Simulation summary

At the r²SCAN level, La8GeAs3Se4 (space group R-3m) shows an energy below which phonons contribute half of the electrical resistivity at 77 K of 14 meV.

At the r²SCAN level, TiGe (space group Cmcm) shows an energy below which phonons contribute half of the electrical resistivity at 77 K of 16 meV.

At the r²SCAN level, D023-Ga$_{3}$Zr (space group I4/mmm) shows an energy below which phonons contribute half of the electrical resistivity at 77 K of 15 meV.

At the r²SCAN level, FeB-type SiZr shows an energy below which phonons contribute half of the electrical resistivity at 77 K of 21 meV.